According to r2SCAN+rVV10, C5H3NI2 (Fmm2) has an electron band mass of 0.92 mₑ. At the r2SCAN level, K2Ag4Se3 (C2/m) shows an electron band mass of 0.23 mₑ. According to r2SCAN, Er5O4(SeO3)2Cl3 (C2/m) has an electron band mass of 1.70 mₑ. According to r2SCAN+rVV10, ordered ZnTe0.5Se0.5 (Cm) has an electron band mass of 0.13 mₑ. According to r2SCAN+U, BaCo3(CO3)4 (R3) has an electron band mass of 46.00 mₑ. According to r2SCAN+rVV10, P2TeS6 (R3) has an electron band mass of 2.30 mₑ. According to r2SCAN, LaInO3 (R-3c) has an electron band mass of 0.52 mₑ. According to r2SCAN, Ag2CdO4 (I41/amd) has an electron band mass of 1.40 mₑ. At the r2SCAN level, Ca6AuN3Br2 (P-3m1) shows an electron band mass of 0.30 mₑ. At the r2SCAN+rVV10 level, C7H8Cl3N4ORe (P-1) shows an electron band mass of 12.00 mₑ. At the r2SCAN+rVV10 level, C12H8N4O14Pr2 (C2/c) shows an electron band mass of 11.00 mₑ. At the r2SCAN+rVV10 level, RbCl4F (C2/c) shows an electron band mass of 1.30 mₑ.